Computed values

compound, symmetry, system, method, remark, result, experiment
rhombohedral ZrS₂, R3̄m, "two-dimensional (2D) nanosheet, 4 layers", HISS, -, theoretical smallest direct gap 3.016 eV, -
ramsdellite-type TiO₂, -, "La_Ti defect, 1 in 8", DD-r²SCANH, -, theoretical widest gap near the Fermi level 3.034 eV; theoretical gap between filled and empty levels 3.034 eV; net spin moment of the cell 1 μB; largest spin moment on one atom 0.586 μB, "undoped TiO2 (anatase, I41/amd): band gap = 3.3 eV"
orthorhombic CoNi, Pmmn, "V_Co⁰ defect (next to 5 Co and 7 Ni), 24-atom cell", DFT-r2SCAN, -, density of states within about 0.4 eV of the Fermi level 0.873 states/eV per atom; spin polarisation near the Fermi level -69.15 %; net spin moment of the cell 28.57 μB; largest spin moment on one atom 1.989 μB, -
AlB2-type ScB₂, -, "vanadium-on-scandium substitution, 1 in 8", DFT-r2SCAN, -, substitution energy 0.35 eV, -
YRh2Pt, C2/m, -, HSE03, -, density of states within about 0.4 eV of the Fermi level 0.508 states/eV per atom, -
Na2Li2NpO5, Cm, -, DFT-PBEsol, doubtful, mean electron mass 4.40 electron masses, -
MgHgZn2Se4, I-42m, "Bi substituting for Se, 1 in 16", r²SCAN+D3(BJ)-ATM, doubtful: it includes the strain energy of another functional's geometry, substitution energy 2.78 eV, -
monoclinic Ta₁₀W(001), C2/m, 12.3 Å film, DFT-HSE06, doubtful: it includes the strain energy of another functional's geometry, surface energy 3.01 J/m², -
Sr₄RhAg, -, "thin film exposing the (010) face, about 14 Å thick (on the ordered crystal's own axes), with La for the outermost Sr", vdW-DF-C09, -, density of states within about 0.2 eV of the Fermi level 0.808 states/eV per atom, -
MnGaAl, Amm2, -, MACE-MPA-0 (machine-learned potential), -, bulk modulus 86 GPa, -
tetragonal Co₂PtNi(100), I4/mmm, 3.6 Å film, WC, -, work function 4.81 eV, -
monoclinic In₃Ga₃P₂Sb₄, Cm, -, DFT-r2SCAN, -, density of states within about 0.4 eV of the Fermi level 0.083 states/eV per atom, -